formation of WO(N(CH3)2)Cl3 and SiH3Cl from WOCl4 and SiH3N(CH3)2 by gas-phase ligand exchange by ωB97X-D3(BJ) => reaction entropy change ΔS at 298 K and a pressure of 1 bar -2.0 J/(mol K), ΔZPE of reaction -0.1 kJ mol⁻¹
a-InGaZnO4 at a low density of 5.24 g/cm³, O atom (bonded to 1 In and 3 Zn; 3.07 Å from the defect) at an O vacancy (charge 0; the missing O was bonded to 1 Ga and 2 Zn; nearest metals Ga at 1.6 Å, Zn at 1.7 Å, Zn at 2.1 Å, Zn at 2.9 Å and Ga at 3.0 Å) by r²SCAN (remark: such values missed their lab check; a learned potential made the glass; includes a lasting rearrangement of the glass) => ¹⁷O quadrupolar coupling constant C_Q 1.92 MHz, quadrupolar asymmetry parameter η_Q 0.69
diamond cubic silicon [Fd-3m, no. 227], vacancy-boron pair (Vac_Si–B_Si), charge 0, spin 1/2, about Cs symmetry, nucleus: Si with 4 Si at 2.36 Å, 5.9 Å from the atom with the most spin, mean of 2 alike by PBEsol on HSE06 geometries => Voronoi spin population of the atom 0.017 electrons
NaTl-type LiZn by r2SCAN+SOC (remark: not checked against measurements) => specific Sharvin conductance, (001) plane 0.892 ×10¹⁵ S/m², specific Sharvin conductance, (110) plane 0.867 ×10¹⁵ S/m², specific Sharvin conductance, (111) plane 0.894 ×10¹⁵ S/m², orientation-averaged ballistic conductance per unit area 0.884 ×10¹⁵ S/m²